RPBE//rev-vdW-DF2 gives MoOBr* → MoO* + Br* on the Si-terminated tetragonal MoSi2(112) surface (remark: this method puts whole depositions too far uphill) a ΔE_rxn (species adsorbed separately) of 0.08 eV.
RPBE//rev-vdW-DF2 gives the reaction Ru(cyclo[C(CH(CH3)2)CHCHC(CH2)CHCH])(tmm)* → Ru(tmm)* + cyclo[C(CH(CH3)2)CHCHC(CH2)CHCH]* on Ru(0001) (tmm: trimethylenemethane) (remark: this method puts whole depositions too far uphill) a ΔE_rxn (species adsorbed separately) of -0.34 eV.
optB88-vdW//rev-vdW-DF2 gives Mo(PF2)(PF3)3(a) → Mo(PF3)3(a) + PF2(a) on the molybdenum (110) surface (remark: this method puts whole depositions too far uphill) a ΔE_rxn (species adsorbed separately) of -0.32 eV.
r²SCAN+rVV10//rev-vdW-DF2 predicts that the reaction Rh(chd)* + O* → Rh* + cyclo[CH(O)CH2CH2CHCHCH]* on Rh(111) (chd: 1,3-cyclohexadiene) (remark: this method puts whole depositions too far uphill; the slab's lower magnetic state isn't used) has a ΔE_rxn (species adsorbed separately) of 0.54 eV.
optB88-vdW//rev-vdW-DF2 gives TiHF* → TiH* + F* on N/Ti-terminated TiN(100) (remark: this method puts whole depositions too far uphill) a ΔE_rxn (species adsorbed separately) of 1.46 eV.
optB88-vdW//r²SCAN+rVV10 gives the reaction TaCl5 → TaCl5* (between the inhibitors) at a full inhibitor layer of (dimethylamino)trimethylsilane (bound by SiMe3(NMe2) → SiC5H14N* + ½ H2; 2.0 per nm²) on clean W(110) (1.48 nm² surface unit cell) (remark: not checked against measurements; the inhibitors move aside, over an unknown barrier) a ΔEr for forming the adsorbed products from the non-interacting reactants of -2.91 eV.
r²SCAN+rVV10//rev-vdW-DF2 predicts that Al(CH3)2ClF(ads) + TiF3(ads) → Ti(CH3)F3(ads) + Al(CH3)ClF(ads) on Al-terminated γ-TiAl(110) (remark: this method puts whole depositions too far uphill; the energy of spin polarization is rev-vdW-DF2's; the slab's lower magnetic state isn't used) has a ΔE_rxn (species adsorbed separately) of -0.87 eV.
rev-vdW-DF2//r²SCAN+rVV10 gives the reaction O-H* + IMe → O* and (IMe·H)* (IMe = 1,3-dimethylimidazol-2-ylidene) on methylated a-SiO2 slab modeling SiOCH, bearing 2.8 Si-CH3 groups and 1.4 OH groups per nm² (1.45 nm² surface unit cell) (remark: not checked against measurements; one patch of a glass that a learned potential made; the slab may have a lower form) a ΔEr for forming the adsorbed products from the non-interacting reactants of -1.41 eV.
rev-vdW-DF2 gives CH3OH* → CH3O* + H* on Al/Co-terminated CoAl(110) (remark: not checked against measurements) a ΔE_rxn (species adsorbed separately) of -1.27 eV.
optB88-vdW//rev-vdW-DF2 predicts that the reaction Ni(dmap)* → Ni(CH3N(CH3)CH2C(CH3)O)* + H* on Ni/Si-terminated NiSi(010) (axes b < a < c) (dmap: 1-dimethylamino-2-propoxide) (remark: this method puts whole depositions too far uphill) has a ΔE_rxn (species adsorbed separately) of 0.18 eV.
r²SCAN+rVV10//rev-vdW-DF2 predicts that CH3NCHCH* → CH3NCHC* + H* on Co/Si-terminated CoSi(100) (remark: not checked against measurements; the slab's lower magnetic state isn't used) has a ΔE_rxn (species adsorbed separately) of -0.17 eV.
RPBE//rev-vdW-DF2 predicts that N(CH3)2* → CH3NCH2* + H* on the Si-terminated CoSi2(111) surface (remark: not checked against measurements) has a ΔE_rxn (species adsorbed separately) of 0.37 eV.
r²SCAN+rVV10//rev-vdW-DF2 gives the reaction NO* → N* + O* on N-terminated ε-TaN(10-11) (remark: not checked against measurements) a ΔE_rxn (species adsorbed separately) of -2.93 eV.
optB88-vdW//rev-vdW-DF2 predicts that Rh(C2H5)Cl2* → Rh(C2H4)Cl2* + H* on Al/Rh-terminated RhAl(110) (remark: this method puts whole depositions too far uphill) has a ΔE_rxn (species adsorbed separately) of -0.12 eV.
HSE06-D3(BJ)//r²SCAN+rVV10 predicts that the etch step (*Ge)2(*SiH)SiH + H2O2(g) → (*Ge)2SiH(OH) + *SiH(OH) (H2O2 breaking the Si-Si dimer bond; Ge in place of two of the site's Si neighbours) on Si(100)-(2×1), with one H on each dimer atom (1.18 nm² cell) (remark: not checked against measurements; other bonds change too) has a reaction energy ΔEr from the isolated reactants to the product of -4.92 eV.
ωB97M-V//r²SCAN+rVV10 gives the ligand transfer F* + BBr3 → Br* + BFBr2, which hands Br to a top Al atom (originally bonded to 3 O and 3 F) on fluorinated α-Al2O3(0001), with 15.3 F per nm² (1.37 nm² cell) (remark: not checked against measurements; a surface atom is also pulled from its site; the product has a lower form) an E_rxn, isolated reactants to isolated products of 2.04 eV and an energy change on desorption of the gaseous product of 0.49 eV.
ωB97M-V//r²SCAN+rVV10 predicts that the reaction O-H* + Hf(MeCp)2Me(OMe) → O-Hf(MeCp)2(OMe)* + CH4 (Hf(MeCp)2Me(OMe) = methoxo(methyl)bis(methylcyclopentadienyl)hafnium) at a full inhibitor layer of acetylacetone (enol) (bound by Hacac + OH* → C5H7O2* + H2O; 3.3 per nm²), less one molecule per cell, on amorphous HfO2 with 6.7 OH/nm² (1.19 nm² surface unit cell) (remark: not checked against measurements; one patch of a glass that a learned potential made) has a ΔEr for forming the adsorbed products from the non-interacting reactants of -1.04 eV.
RPBE//rev-vdW-DF2 predicts that the reaction Ta(N(CH3)2)5* → Ta(CH3NCH2)(N(CH3)2)4* + H* on Al-terminated Al3Ta(110) (remark: this method puts whole depositions too far uphill) has a ΔE_rxn (species adsorbed separately) of 0.66 eV.
r²SCAN+rVV10 gives the reaction C2H3O2* + H2 → AcOH + H* at a full inhibitor layer of acetic acid (bound by AcOH → C2H3O2* + ½ H2; 6.7 per nm²) on clean Cu(111) (1.48 nm² surface unit cell) (remark: this method missed its lab check on layers' densities and losses; other bonds change too) a ΔEr for forming the adsorbed products from the non-interacting reactants of 0.13 eV, a ΔE, separated reactants → separated products of 0.86 eV and a gaseous product desorption energy of 0.73 eV.